Computed values

Crystal, Space group, Theory, Modulus of rigidity [GPa], Modulus of elasticity [GPa]
Ca3CdSe4, No. 215, r2SCAN+rVV10, 6, 17
NaCu3O2, No. 72, r2SCAN+U, 20, 56
cubic antiperovskite MgNi3C, -, PBEsol, 61, 166
Bi5Os2O12, No. 12, r2SCAN, 42, 110
NiGeO2, No. 4, r2SCAN+U, 26, 68
Hf4RhCu, No. 65, r2SCAN+rVV10, 64, 167
Hf3Al, No. 194, r2SCAN, 61, 155
Ba7SnW16O48, No. 8, r2SCAN, 41, 107
Ba3In2O6, No. 139, r2SCAN+rVV10, 43, 113
PrOs2P2, No. 154, r2SCAN, 74, 195
Zr4AlC3, No. 194, r2SCAN, 125, 299
Pt8AuSn7S8, No. 1, r2SCAN, 53, 140
ZrTa2C2, R-3m, r2SCAN+rVV10, 169, 415
Ra11Bi10, No. 71, r2SCAN+rVV10, 16, 39
BaSrBi3, No. 52, r2SCAN+rVV10, 17, 45
Ba3Pt2Zn, Pnma, r2SCAN, 13, 35